Computed values

We ran r²SCAN on the (10-10) surface of wurtzite AlP (space group P63mc) (13.4 Å film) and found that its ionization potential is 5.91 eV.

As measured, the (110) surface of AlSb (F-43m) has an ionisation energy of 5.15 eV (single crystal, (110) face, photoelectric threshold). When the (110) surface of AlSb (space group F-43m) (4.4 Å film) is calculated with DFT-LDA, the ionization potential is 5.33 eV.

When a sheet of Mo2Se3Te is calculated with GGA-PBE (remark: doubtful), the ionization potential is 4.99 eV.

When a nanosheet of In4TeSe2S (space group Pm, No. 6) (layer count 1) is calculated with PBE+D3(BJ) (remark: doubtful), the ionization potential is 5.83 eV.

We ran RPBE on the (010) surface of tantalum pentoxide (space group Cmmm, No. 65) (6.6 Å slab) and found that its ionization potential is 5.32 eV.

We ran GGA-PBE on the (100) surface of LiCsTeO4 (space group I-4, No. 82) (6.0 Å slab) and found that its ionization potential is 6.28 eV.

When a nanosheet of Pb3SnS2Se2 is calculated with WC (remark: doubtful), the ionization potential is 4.48 eV.

When a sheet of BiSbSeTe2 (space group Pm) (1 layer) is calculated with r²SCAN+D3(BJ) (remark: doubtful), the ionization potential is 5.19 eV.

As measured, SiO2 (amorphous) has an ionisation energy of 9.4 eV. When the (110) surface of stishovite (SiO2) (space group P42/mnm) (11.9 Å film) is calculated with DFT-LDA, the ionization potential is 8.27 eV.

We ran GGA-PBE on the (100) surface of HfO2 (space group P42/nmc) (7.1 Å film) and found that its ionization potential is 5.82 eV.

We ran PBE+D3(BJ) on a nanosheet of BiSbSe2Te (space group R3m, No. 160) (layer count 1) (remark: doubtful) and found that its ionization potential is 5.09 eV.

We ran LAK on a nanosheet of zirconium tin selenide (ZrSn3Se8) (space group P-3m1, No. 164) (layer count 1) and found that its ionization potential is 6.44 eV.